Calculated properties

We ran DFT-PBE on ReBeB [Pnma] and found that its V/N is 9.2 Å3/atom. When RbMnF₄ [Pbam] is calculated with r2SCAN+U, the enthalpy of formation is -2.95 eV atom⁻¹. We ran DFT-r2SCAN on VCrNiAl₇ [I4/mmm] and found that its modulus of rigidity is 97 GPa and its E-modulus is 230 GPa. When MnPt2Cu [P4/mmm] is calculated with DFT-r2SCAN, the net magnetization is 0.00 μB/atom. When Ac4BiO4Br [Cmmm] is calculated with r2SCANh, the theoretical band-gap energy is 2.45 eV. When Cs5AuSn4 [I-4] is calculated with DFT-r2SCAN, the mass density is 4.49 g/cm3, the E_hull (compound itself excluded from the hull) is 37 meV per atom and the E_coh per atom is 2.34 eV atom⁻¹. When Y₄Se₃ [Pm-3m] is calculated with DFT-r2SCAN, the V/N is 26.3 Å3/atom. We ran DFT-r2SCAN on Rb₃Mo₂Cl₉ [R3m] and found that its mass density is 3.20 g/cm3 and its E_coh per atom is 3.50 eV atom⁻¹. We ran DFT-PBE on SrBe₃O₄ [P-62c] and found that its enthalpy of formation is -2.75 eV atom⁻¹. We ran DFT-PBE on Tb2O2Te [I4/mmm] (remark: 4f moments left out) and found that its net magnetization is 0.00 μB/atom. We ran r2SCAN+rVV10 on WTeSe [P6₃mc] and found that its net magnetization is 0.00 μB/atom. When TaWB6 [P63/mmc] is calculated with DFT-r2SCAN, the V/N is 9.5 Å3/atom. We ran DFT-r2SCAN on Fe₄BP [Pmn2₁] and found that its max. atomic moment is 2.55 μ_B, its J_s is 1.56 T, its abs(P(E_F)) is 69 % and its magnetic energy difference ΔE = E_other − E_FM (lowest-energy other order) is 5 meV per magnetic atom. When Pd₂PtS₆ [P2₁/c] is calculated with r2SCAN+rVV10, the enthalpy of formation is -0.35 eV atom⁻¹. We ran DFT-HSE06 on B1 calcium telluride and found that its theoretical smallest direct band-gap energy E_g,dir is 3.53 eV. When Ti₂Al [Cmmm] is calculated with DFT-r2SCAN, the net magnetization is 0.52 μB/atom.